Within harmonic transition-state theory on r2SCAN+rVV10//rev-vdW-DF2, the elementary step *MoN → *Mo + *N on Mo(110) (remark: the same calculation in rev-vdW-DF2 missed its lab check on barriers) is found to have a log10 of the forward rate constant in s⁻¹ (200 °C) of 7.8, a log10 of the forward rate constant in s⁻¹ (300 °C) of 8.7, a log10 of the forward rate constant in s⁻¹ (400 °C) of 9.4 and a log10 of the backward rate constant in s⁻¹ (300 °C, per site at unit coverages) of 8.5. Within harmonic transition-state theory on optB88-vdW//rev-vdW-DF2, CHCHCHCHC(ads) → CCHCHCHC(ads) + H(ads) on the Ru(0001) surface (remark: the same calculation in rev-vdW-DF2 missed its lab check on barriers) is found to have a log10 of the forward rate constant in s⁻¹ (200 °C) of 12.2, a log10 of the forward rate constant in s⁻¹ (300 °C) of 12.4, a log10 of the forward rate constant in s⁻¹ (400 °C) of 12.5 and a log10 of the backward rate constant in s⁻¹ (300 °C, per site at unit coverages) of 8.1.